Calculated properties

1. ScGeSe3 in Cmc2_1, #36: PET-OMat-S (machine-learned potential) (remark: doubtful: it includes the strain energy of another functional's geometry) formation energy -0.89 eV per atom
2. InAl2P2As in P6_3mc, #186: PET-OMat-S (machine-learned potential) formation energy -0.42 eV per atom
3. wurtz-stannite Ag2ZnSiS4: HSE formation energy -0.60 eV per atom
4. Sn3TeO4Br2 in Amm2: MACE-MPA-0 (machine-learned potential) (remark: doubtful: it relaxed to a cell whose proportions differ from the given one's by over 8%) formation energy -1.24 eV per atom
5. SrCaGa4 in F-43m, #216: DFT-LDA (remark: doubtful: it includes the strain energy of another functional's geometry) formation energy -0.47 eV per atom
6. CaY5Ag3 in Amm2, #38: rMS-RPBEl (remark: doubtful: it includes the strain energy of another functional's geometry) formation energy -0.18 eV per atom
7. Sc3PdO in I4/mcm, #140: GGA-PBEsol formation energy -1.66 eV per atom
8. SnPbSi4Ge6 in C2, #5: rVV10 formation energy 0.12 eV per atom
9. SrMgPd4Sn2 in R-3m, #166: GGA-PBEsol formation energy -0.68 eV per atom
10. TiTaGe in P-62m, #189: r²SCAN formation energy -0.52 eV per atom
11. HfNAt in Pmmn, #59, sheet, 1-layer-thick film: rev-vdW-DF2 (remark: doubtful: it includes the strain energy of another functional's geometry) formation energy -1.58 eV per atom
12. Ta8Se3S in I4mm, #107: mBEEF (remark: doubtful: it includes the strain energy of another functional's geometry) formation energy -0.42 eV per atom